Simulation summary

compound, symmetry, system, functional, remark, result
bare Mo(110) surface, -, "Mo(C6H6)2 adsorbed, 1.12 nm² cell", r2SCAN+rVV10, crowded by its periodic images; the adsorbed molecule has a nearly broken bond, "closest Mo···Mo contact between the adsorbed molecule and the surface 2.44 Å; shortest carbon–molybdenum distance, from the molecule to the surface 2.16 Å; maximum Mo-C bond elongation upon adsorption 128 %; sum of the Bader net atomic charges over the adsorbed molecule -2.13 e"
In-Ga-O in the amorphous phase (In:Ga at. ratio 1:1), -, "O atom (bonded to 2 In and 2 Ga; 3.09 Å from the defect) at an O vacancy (charge 0; the missing O was bonded to 1 In and 2 Ga; nearest metals Ga at 1.6 Å, In at 2.2 Å, Ga at 3.1 Å, Ga at 3.7 Å and In at 3.8 Å)", DFT (r2SCAN), such values missed their lab check; a learned potential made the glass, oxygen-17 quadrupolar coupling C_Q 2.62 MHz; η_Q 0.59
zincblende GaN with 41.7% In cation substitution, -, "stress-free, one quasi-random Ga28In20N48 cell", HSE06 on r2SCAN+rVV10 geometries, not checked against measurements, energy relative to the wurtzite phase 12.8 meV per formula unit
"H-terminated Si(100)-(2×1), one H per surface dimer atom", -, "full inhibitor layer of 3-hexyne (bound by hexyne + H* → C6H11*), 1.18 nm² cell, 3.4 molecules per nm²", rev-vdW-DF2//r2SCAN+rVV10, r2SCAN+rVV10 missed its lab check on layers' densities and losses; this layer may not form, average ΔE of reaction per molecule -2.00 eV; ΔE_rxn for re-adsorbing the most weakly bound molecule -1.91 eV
Mo3Si, Pm-3n, -, PBEsol on rescaled r2SCAN geometries, not checked against measurements, ballistic conductance per cross-sectional area of the bulk crystal for [111] transport at 300 K 0.772 ×10¹⁵ S/m²
one chlorine atom incorporated on the nickel sublattice of NiAl at 2.1 Å below the Al/Ni-terminated (110) face, -, -, RPBE on rescaled rev-vdW-DF2 geometries, the same calculation in rev-vdW-DF2 missed its lab check on pure metals, "substitutional defect formation energy E_f (Cl source: gaseous HCl − ½ H2, Ni sink: ferromagnetic solid Ni) 4.04 eV; seg. energy (ref. like site at depth 4.2 Å, negative favors this site) -0.54 eV"
conversion of the ring species cyclo[CCCH2CH2CCHCH2CH]* to cyclo[CCCH2CH2CCCH2CH]* with release of H* onto Rh(211), -, -, optB88-vdW//rev-vdW-DF2, the same calculation in rev-vdW-DF2 missed its lab check, "intrinsic activation energy of the surface step, from the adsorbed reactant 0.39 eV"
single Mo_Al defect in the first atomic layer of RhAl(110) (Al/Rh termination), -, -, RPBE on rescaled rev-vdW-DF2 geometries, the same calculation in rev-vdW-DF2 missed its lab check on pure metals, "substitutional formation energy E_form (Mo supplied by solid molybdenum, Al removed to solid aluminum) 2.84 eV; seg. energy (ref. like site at depth 4.3 Å, negative favors this site) -0.53 eV"
B2 ScAg, "Pm-3m, cubic", -, RPBE, not checked against measurements, Sharvin conductance per unit area through the (001) plane 0.635 ×10¹⁵ S/m²; Sharvin conductance per unit area through the (110) plane 0.703 ×10¹⁵ S/m²; Sharvin conductance per unit area through the (111) plane 0.732 ×10¹⁵ S/m²; average Sharvin conductance per unit area over all plane orientations 0.698 ×10¹⁵ S/m²
isolated neutral Li–Li atom pair, -, "lowest electronic state found, relative to the separate atoms", scalar-relativistic ωB97M-V, not checked against measurements, pair potential V(r) at r = 2 Å -0.412 eV; pair potential V(r) at r = 2.2 Å -0.744 eV
bare AlN(10-10), -, "surface Al atom (bonded to 3 N, and to Cl of the adsorbate; level with the adsorbate-free surface's top heavy atom) beside reacted MoO2Cl2 (split into ClMoO2 (on Al and N) and Cl (on Al)), coverage 1.08 per nm²", PBEsol ΔSCF on r2SCAN+rVV10 geometries, "its lab check passed, but had no case like this; other products may be lower", Al 2p3/2 chemical shift referenced to the substrate's own Al 2p3/2 line 0.68 eV
2H-WS2, "P63/mmc, hexagonal", Cr in an interstitial position (Cr_{i}), hybrid DFT (HSE06), a lower state may be missing; a charge may not be stable; a further charge may be stable; this method missed its lab check, highest stable charge q 2 e
"single oxygen vacancy flanked by 2 N that substitute for 2 O, near the interface of amorphous HfO2 on amorphous In3GaZn2O8", -, 0.5 Å into the amorphous In3GaZn2O8 from interface 1, TASK, one site in one model; a metastable level in HSE06; the glass itself may hold the carrier; the same calculation in HSE06 missed its lab check, "E_t − E_v (+1/0), a-In3GaZn2O8 0.47 eV; E_t − E_v (0/-1), a-In3GaZn2O8 1.48 eV; E_t − E_v (-1/-2), a-In3GaZn2O8 1.36 eV"
α-PbO2-type TiO2 with 4 Te for Ti in 8 formula units, -, "one quasi-random cell, stress-free, space group P1", HSE06 on r2SCAN+rVV10 geometries, not checked against measurements; functionals give different forms of the α-PbO2-type cell; the α-PbO2-type cell's phonons weren't tested, calculated electronic band gap 3.70 eV
beta-Si3N4, -, "H in an interstitial position complexed with B at the Si position (H_{i}–B_{Si}), charge -1, spin 1/2, about C1 symmetry, nucleus: Si with 4 N at 1.73 to 1.74 Å, 2.79 Å from the atom with the most spin", DD-PBE0 on HSE06 geometries, this charge is never the stable one; the isotropic part lacks core polarization, isotropic ²⁹Si hyperfine parameter A_iso -2.07 MHz; ²⁹Si anisotropic hyperfine parameter b (with A∥ = a + 2b) -0.49 MHz
dissociation of adsorbed Ta(CH3)2Cl2 into Ta(CH3)2Cl* and Cl* on Al-terminated Al3Ta(110), -, -, harmonic transition-state theory on RPBE//rev-vdW-DF2, -, "log10 of the forward rate constant in s⁻¹ at 200 °C 8.2; log10 of the forward rate constant in s⁻¹ at 300 °C 9.0; log10 of the forward rate constant in s⁻¹ at 400 °C 9.6; common logarithm of the rate constant of the back reaction in s⁻¹ per site, at 300 °C and unit coverages 9.2"
bilayer of MoSSe (Se-Mo-S from the bottom) on MoSSe (S-Mo-Se from the bottom) in AbA CbC stacking, -, "sites lettered from the bottom, anions in capitals", HSE06 on r2SCAN+rVV10 geometries, not checked against measurements, valence band maximum at the Γ point with respect to the top-surface vacuum level -6.324 eV; wavefunction weight on layer 1 from the bottom at the valence band edge E_v 50 %; wavefunction weight on layer 2 from the bottom at the valence band edge E_v 50 %; conduction band minimum at K relative to the top vacuum level -4.426 eV; layer 1 character of the conduction-band minimum (bottom layer = 1) 50 %; layer 2 character of the conduction-band minimum (bottom layer = 1) 50 %
"freestanding (101)-oriented Hf0.5Zr0.5O2 thin film 8 cation layers thick, cut from the ferroelectric orthorhombic Pca2_1 phase", -, "polar axis c, Hf and Zr in alternate planes, in-plane lattice relaxed, with areas as cut, with 1 × (OH⁻ added on the positive face and H⁺ added on the negative face) per 37 Å² cell", r2SCAN+rVV10, not checked against measurements, interlayer relaxation between cation layers 7 and 8 relative to the bulk (numbered from the positive polar surface) -9.2 %
"V,N-codoped polar orthorhombic ZrO2 (Pca2₁) with V on 12.5% of cation sites and N on 6.25% of anion sites", -, "stress-free, one quasi-random Zr28V4O60N4 cell", DFT (r2SCAN), not checked against measurements; the polar phase is strongly distorted; a more distorted form of the stress-free polar phase is lower, B_VRH 177 GPa; VRH shear modulus 74 GPa
one Fe atom on free-standing monolayer 1T-PtSe2 with one Se vacancy in the upper face, -, where it lands from below, r2SCAN+rVV10, -, Bader charge on the Fe atom 0.94 e; Hirshfeld-partitioned spin magnetization on Fe 3.25 μ_B; total magnetization 4 μ_B; shortest Fe–Se distance d_min 2.32 Å; shortest Fe–Pt distance d_min 2.46 Å
isolated Ir adatom at an Sn-alloyed B-type step edge on Ir(111) (Sn in alternate edge sites), -, -, r2SCAN+rVV10, "this method missed its lab check on metal adatoms; the adatom is metastable, as it's lower once it enters or rearranges the surface; the added element's arrangement is assumed", "ΔE_ads at the bottom of the step, from the free atom (negative for exothermic adsorption) -6.407 eV"
RuAl, "Pm-3m, cubic", "Ge diffusion via vacancies, on Al's site, paired with a vacancy of Al", RPBE on r2SCAN geometries, not checked against measurements; a structure wasn't relaxed in its final electronic state; an upper bound; activation energies built on it missed their lab check, "3D migration barrier 2.90 eV; highest saddle-point energy for solute jumps, relative to the most stable solute–vacancy pair 2.41 eV"
reaction CH3CH2C* → CH3CHC* + H* on Si-terminated ZrSi2(021) (axes c < a < b), -, -, harmonic transition-state theory on RPBE//rev-vdW-DF2, -, "log10 of the forward rate constant in s⁻¹ at 200 °C 3.4; log10 of the forward rate constant in s⁻¹ at 300 °C 5.0; log10 of the forward rate constant in s⁻¹ at 400 °C 6.1; common logarithm of the rate constant of the back reaction in s⁻¹ per site, at 300 °C and unit coverages 6.7"
Al(CH3CH(CH2)CH3)2Cl* → Al(CH3CH(CH2)CH3)Cl* + CH3CH(CH2)CH3* on the Al/Ir-terminated IrAl(110) surface, -, -, harmonic transition-state theory on RPBE//rev-vdW-DF2, an adsorbate has partly split, log10 of the forward rate constant in s⁻¹ at 200 °C 7.7; log10 of the forward rate constant in s⁻¹ at 300 °C 8.6; log10 of the forward rate constant in s⁻¹ at 400 °C 9.3
complexation equilibrium [Hf(OH)4(H2O)2] + H⁺ + Br⁻ ⇌ [HfBr(OH)3(H2O)2] + H2O in aqueous medium, -, -, LC-ωPBE-D3(BJ)/SMD//B3LYP-D4 with no outer waters and a literature proton hydration energy, "not checked against measurements, and ωB97M-V/SMD's mean absolute error on binding constants is 8.1 log units", log10(K_eq) at T = 25 °C 9.1
substitutional F at the O site in a-InGaZnO with In:Ga:Zn = 3:1:1, -, "at an O site originally bonded to In at 2.03 Å, In at 2.06 Å, In at 2.09 Å, Fermi level at the conduction band minimum, against ½F2 and ½O2", DFT (r2SCAN), a learned potential made the glass; not checked against measurements; one site in one model, formation energy in charge state +1 -1.78 eV
In-Ga-O in the amorphous phase (In:Ga at. ratio 1:5), -, "Ga atom (neighbours O at 1.83, 1.84, 1.85 and 1.86 Å; nearest metal Ga at 3.01 Å; 6.86 Å from the defect) at an O vacancy holding one H (charge 0; as H on metal; the missing O was bonded to 1 In and 2 Ga; nearest metals Ga at 1.8 Å, In at 2.1 Å, Ga at 2.7 Å, Ga at 3.5 Å and Ga at 3.6 Å)", DFT (r2SCAN), a learned potential made the glass; it may ionize in a larger cell; this form is never the stable one in HSE06, s-orbital spin population in the atom's PAW sphere 0.013 electrons; l = 1 projected spin population in the atom's PAW augmentation sphere 0.005 electrons; d contribution to the atomic spin moment inside the PAW sphere 0.000 electrons
gaseous Ir(CO)2(NO), -, name: dicarbonyl(nitrosyl)iridium, binary-encounter-Bethe (BEB) theory on Hartree-Fock orbitals with an ωB97M-V threshold, not checked against measurements; Hartree-Fock's electronic state may differ from DFT's, maximum total EI cross section 13.2 Å²; electron energy at the ionization cross section maximum 90 eV
Si28B6P4O75 model of BPSG with three B and two P for every 14 Si, -, "reaction P-O + H2 → P-H + H-O of one molecule with one P-O bond, at one 1.56 Å bond picked as typical, with the attacked P bonded to 4 O, and the leaving O to 1 P and 1 Si at an angle of 147° to the bond", r2SCAN+rVV10, the glass is a bond-switching model; the highest of 2 saddles; the H passes by way of another atom; a higher saddle may lie on the way, calculated E_g(Γ) at the transition state 4.75 eV
In-Zn-O in the amorphous phase (In:Zn at. ratio 1:1), -, "In atom (bonded to 5 O; 3.75 Å from the defect) at interstitial H (charge +1; as a hydroxyl; nearest metals Zn at 2.3 Å, Zn at 2.5 Å, In at 2.7 Å, Zn at 2.7 Å and In at 2.9 Å)", DFT (r2SCAN), "not checked against measurements; a learned potential made the glass; includes a lasting rearrangement of the glass; without the cell's charged background, about 0.2 eV higher per unit of positive charge; with the core hole its sign may differ", initial-state ΔBE(In 1s) vs. the In mean in the defect-free film 0.49 eV; defect-induced initial-state shift in the In 1s binding energy of the same atom 0.02 eV
CH3C(N)NCHO(ads) → CH3C(N)NCO(ads) + H(ads) on the Cu(111) surface, -, -, rev-vdW-DF2, this method missed its lab check, "intrinsic activation energy of the surface step, from the adsorbed reactant 1.11 eV"
alpha-Ga2O3, "R-3c, rhombohedral", "Ti at the Ga position (TiGa), charge +1, no free-carrier scattering, 1e20 defects/cm³, averaged over directions", HSE06 (partly with r2SCAN force constants) + T-matrix and Boltzmann transport, the same calculation in r2SCAN missed its lab check on dopants that give free carriers; the defect's scattering is probably a little low, lattice contribution to the thermal conductivity at 200 K 23.7 W m⁻¹ K⁻¹; lattice contribution to the thermal conductivity at 400 K 10.3 W m⁻¹ K⁻¹; lattice contribution to the thermal conductivity at 600 K 6.80 W m⁻¹ K⁻¹